{"formula": "beta-ZnP₂ (001)", "case": "outermost layer P, subsurface P and ZnP", "xc": "r2SCAN meta-GGA", "unoccupied surface-state position below the conduction band edge [eV]": 0.52, "scalar surface stress ½ Tr f (positive if tensile) [N/m]": -0.5}
{"formula": "alpha-BBO (BaB₂O₄)", "case": "(0001) facet, outermost layer Ba, subsurface B₃O₆", "xc": "r2SCAN meta-GGA", "unoccupied surface-state position below the conduction band edge [eV]": 0.20, "scalar surface stress ½ Tr f (positive if tensile) [N/m]": -1.7}
{"formula": "Ga₄NbO₈ (010)", "sg": "C2/m", "case": "outermost layer Ga₄NbO₈, subsurface Ga₄NbO₈", "xc": "r2SCAN meta-GGA", "unoccupied surface-state position below the conduction band edge [eV]": 0.44, "scalar surface stress ½ Tr f (positive if tensile) [N/m]": 2.2}
{"formula": "Na2Hf(OH)6", "sg": "R-3", "case": "(01-12) surface, ending in H over O and Na", "xc": "r²SCAN+rVV10", "unoccupied surface-state position below the conduction band edge [eV]": 0.50, "scalar surface stress ½ Tr f (positive if tensile) [N/m]": 0.3}
{"formula": "beta-Cu₂P₂O₇ (001)", "case": "outermost layer half a layer of Cu, subsurface 2 O", "xc": "r2SCAN meta-GGA", "unoccupied surface-state position below the conduction band edge [eV]": 0.16, "scalar surface stress ½ Tr f (positive if tensile) [N/m]": -1.5}
{"formula": "C₇H₆AgF₃N₄O₃S (101)", "sg": "P2₁", "case": "outermost layer H, subsurface F (out of CNHF), CNH (out of CNHF) and 2 C", "xc": "r²SCAN+rVV10", "unoccupied surface-state position below the conduction band edge [eV]": 0.63, "scalar surface stress ½ Tr f (positive if tensile) [N/m]": 0.2}
{"formula": "SrY₂RhO₆ (11-1)", "sg": "P2₁/c", "case": "outermost layer O, subsurface Y₂O and O", "xc": "r2SCAN meta-GGA", "unoccupied surface-state position below the conduction band edge [eV]": 0.11, "scalar surface stress ½ Tr f (positive if tensile) [N/m]": 2.3}
{"formula": "CaCu₂O₃ (100)", "sg": "Pmmn", "case": "outermost layer CaCu₂O₃, subsurface CaCu₂O₃", "xc": "r2SCAN meta-GGA", "unoccupied surface-state position below the conduction band edge [eV]": 0.37, "scalar surface stress ½ Tr f (positive if tensile) [N/m]": 1.4}
{"formula": "BaZn₂Si₂O₇ (001)", "sg": "Cmcm", "case": "outermost layer half a layer of Zn, subsurface 2 O", "xc": "r2SCAN meta-GGA", "unoccupied surface-state position below the conduction band edge [eV]": 0.12, "scalar surface stress ½ Tr f (positive if tensile) [N/m]": 0.8}
{"formula": "Sr₅Co₂N₄ (001)", "sg": "P4/ncc", "case": "outermost layer 4 Sr, subsurface 4 N", "xc": "r2SCAN meta-GGA", "remark": "The ionisation energy lies outside the usual range, so it may be wrong", "unoccupied surface-state position below the conduction band edge [eV]": 0.30, "scalar surface stress ½ Tr f (positive if tensile) [N/m]": 1.5}
{"formula": "Dy₂Cu(SO₄)₂(TeO₃)₂ (001)", "sg": "P-1", "case": "outermost layer Dy, subsurface O", "xc": "r2SCAN meta-GGA", "remark": "4f levels left out", "unoccupied surface-state position below the conduction band edge [eV]": 0.30, "scalar surface stress ½ Tr f (positive if tensile) [N/m]": 0.8}
{"formula": "Bi₂B₈O₁₅ (001)", "sg": "P-1", "case": "outermost layer O, subsurface BiB₂O₃", "xc": "r2SCAN meta-GGA", "unoccupied surface-state position below the conduction band edge [eV]": 0.84, "scalar surface stress ½ Tr f (positive if tensile) [N/m]": -0.6}
{"formula": "BeSnSb₂ (110)", "sg": "I-42d", "case": "outermost layer Sb, subsurface BeSn", "xc": "r²SCAN+rVV10", "unoccupied surface-state position below the conduction band edge [eV]": 0.14, "scalar surface stress ½ Tr f (positive if tensile) [N/m]": 0.4}
{"formula": "Mg2Ge2As3P", "sg": "C2", "case": "(30-1) surface, ending in Mg2Ge2As3P over Mg2Ge2As3P", "xc": "r2SCAN meta-GGA", "unoccupied surface-state position below the conduction band edge [eV]": 0.56, "scalar surface stress ½ Tr f (positive if tensile) [N/m]": 0.6}
{"formula": "NaMgAs (100)", "sg": "P4/nmm", "case": "outermost layer NaMgAs, subsurface NaMgAs", "xc": "r2SCAN meta-GGA", "unoccupied surface-state position below the conduction band edge [eV]": 0.10, "scalar surface stress ½ Tr f (positive if tensile) [N/m]": -0.2}
{"formula": "wurtzite AlP", "sg": "P63mc", "case": "(21-30) surface, ending in AlP over AlP", "xc": "r2SCAN meta-GGA", "unoccupied surface-state position below the conduction band edge [eV]": 0.10, "scalar surface stress ½ Tr f (positive if tensile) [N/m]": 0.5}
{"formula": "C₈H₂₄Cl₄N₂Pb (110)", "sg": "Cmc2₁", "case": "outermost layer half a layer of H, subsurface H (out of 3 H), H (out of H₂Cl), C, C (out of CCl), half a layer of H, H, half a layer of H, half a layer of H, C, Cl (out of CCl), C, H, HCl (out of H₂Cl), 2 H (out of 3 H), half a layer of H and Pb", "xc": "r²SCAN+rVV10", "unoccupied surface-state position below the conduction band edge [eV]": 0.14, "scalar surface stress ½ Tr f (positive if tensile) [N/m]": 0.0}
{"formula": "ZnB₂O₄ (010)", "sg": "C2/c", "case": "outermost layer Zn, subsurface 2 O", "xc": "r2SCAN meta-GGA", "unoccupied surface-state position below the conduction band edge [eV]": 0.44, "scalar surface stress ½ Tr f (positive if tensile) [N/m]": -0.9}
{"formula": "CdAsP", "sg": "I212121", "case": "(011) surface, ending in half a plane of Cd over As", "xc": "r2SCAN meta-GGA", "unoccupied surface-state position below the conduction band edge [eV]": 0.34, "scalar surface stress ½ Tr f (positive if tensile) [N/m]": -0.6}
{"formula": "MgFe₂O₄ (100)", "sg": "Cmcm", "case": "outermost layer MgFe₂O₄, subsurface MgFe₂O₄", "xc": "r²SCAN+U", "unoccupied surface-state position below the conduction band edge [eV]": 0.17, "scalar surface stress ½ Tr f (positive if tensile) [N/m]": 0.1}
{"formula": "tetracalcium phosphate (Ca₄O(PO₄)₂)", "case": "(100) facet, outermost layer Ca (out of CaO), subsurface Ca, O (out of CaO), 2 O and O", "xc": "r2SCAN meta-GGA", "unoccupied surface-state position below the conduction band edge [eV]": 1.38, "scalar surface stress ½ Tr f (positive if tensile) [N/m]": 0.2}
{"formula": "Ca₂FeN₂ (001)", "sg": "C2/m", "case": "outermost layer Fe, subsurface N", "xc": "r2SCAN meta-GGA", "unoccupied surface-state position below the conduction band edge [eV]": 0.12, "scalar surface stress ½ Tr f (positive if tensile) [N/m]": 0.2}
{"formula": "TlTbS2", "sg": "R-3m", "case": "(10-110) surface, ending in S over TlTb", "xc": "r²SCAN+rVV10", "remark": "4f levels left out", "unoccupied surface-state position below the conduction band edge [eV]": 0.14, "scalar surface stress ½ Tr f (positive if tensile) [N/m]": 0.3}
{"formula": "Ba4IrO6", "sg": "R-3c", "case": "(10-11) surface, ending in half a plane of O over half a plane of Ir, half a plane of O and Ba", "xc": "r2SCAN meta-GGA", "unoccupied surface-state position below the conduction band edge [eV]": 0.11, "scalar surface stress ½ Tr f (positive if tensile) [N/m]": -0.1}
{"formula": "monoclinic NaSbS2", "sg": "C2/c", "case": "(001) surface, ending in NaSbS2 over NaSbS2", "xc": "r2SCAN meta-GGA", "unoccupied surface-state position below the conduction band edge [eV]": 0.34, "scalar surface stress ½ Tr f (positive if tensile) [N/m]": 0.5}
{"formula": "arsenopyrite FeAsS (100)", "case": "outermost layer As, subsurface Fe", "xc": "r2SCAN meta-GGA", "unoccupied surface-state position below the conduction band edge [eV]": 0.55, "scalar surface stress ½ Tr f (positive if tensile) [N/m]": 0.8}
{"formula": "LaCuOSe", "sg": "P4/nmm", "case": "(001) surface, ending in half a plane of Cu over Se", "xc": "r2SCAN meta-GGA", "unoccupied surface-state position below the conduction band edge [eV]": 0.18, "scalar surface stress ½ Tr f (positive if tensile) [N/m]": -0.9}
{"formula": "KNbS₂ (0001)", "sg": "P6₃/mmc", "case": "outermost layer half a layer of K, subsurface S", "xc": "r2SCAN meta-GGA", "unoccupied surface-state position below the conduction band edge [eV]": 1.01, "scalar surface stress ½ Tr f (positive if tensile) [N/m]": 0.9}
{"formula": "Y₂CoF₈ (001)", "sg": "C2/m", "case": "outermost layer half a layer of Co, subsurface F", "xc": "r²SCAN+U", "unoccupied surface-state position below the conduction band edge [eV]": 1.06, "scalar surface stress ½ Tr f (positive if tensile) [N/m]": 0.4}
{"formula": "Na3AlP2", "sg": "Ibam", "case": "(110) surface, ending in half a plane of Na over Na", "xc": "r2SCAN meta-GGA", "unoccupied surface-state position below the conduction band edge [eV]": 0.62, "scalar surface stress ½ Tr f (positive if tensile) [N/m]": 0.2}
{"formula": "GaSb (100)", "case": "outermost layer half a layer of Ga, subsurface Sb", "xc": "r²SCAN+rVV10", "unoccupied surface-state position below the conduction band edge [eV]": 0.25, "scalar surface stress ½ Tr f (positive if tensile) [N/m]": 0.3}
{"formula": "columbite-type NiNb₂O₆ (110)", "case": "outermost layer O, subsurface O and NiNb", "xc": "r²SCAN+U", "unoccupied surface-state position below the conduction band edge [eV]": 0.11, "scalar surface stress ½ Tr f (positive if tensile) [N/m]": -0.6}